C6O2F4 (P2_1/c), P atom occupying an O lattice site | the study of a defect (r2SCAN+rVV10, against HSE06's band edges) | E_form (mid-gap Fermi level, growth conditions favoring the defect) 5.85 eV
NbSnO4 (Cm), interstitial Ni | the study of a defect (r2SCAN, against HSE06's band edges) | E_form (mid-gap Fermi level, growth conditions favoring the defect) 1.03 eV | interstitial E_f at E_F = E_g/2 (elemental chemical potential) 0.94 eV
SnZnCu2Te2Se2 (C2), interstitial H | the study of a defect (r2SCAN+rVV10, against HSE06's band edges) | E_form (mid-gap Fermi level, growth conditions favoring the defect) 1.62 eV
Ba3SiS5 (Pnma), Sn on Si's site | the study of a defect (r2SCAN+rVV10, against HSE06's band edges, with one trapped carrier's self-interaction removed) | E_form (mid-gap Fermi level, growth conditions favoring the defect) 0.41 eV
Cd2MgTe3 (Cc), interstitial Ag | the study of a defect (r2SCAN+rVV10, against HSE06's band edges) | E_form (mid-gap Fermi level, growth conditions favoring the defect) 0.84 eV | interstitial E_f at E_F = E_g/2 (elemental chemical potential) 0.84 eV
In4Sn3O12 (P-1), Sb on Sn's site | the study of a defect (r2SCAN, against HSE06's band edges) | E_form (mid-gap Fermi level, growth conditions favoring the defect) -2.03 eV
AgHg2InS4 (Cm), Cr on In's site | the study of a defect (r2SCAN+rVV10, against HSE06's band edges) | E_form (mid-gap Fermi level, growth conditions favoring the defect) 1.33 eV
CdMg4Se5 (P3m1), P atom occupying a Se lattice site | the study of a defect (r2SCAN+rVV10, against HSE06's band edges, with one trapped carrier's self-interaction removed) | E_form (mid-gap Fermi level, growth conditions favoring the defect) 0.92 eV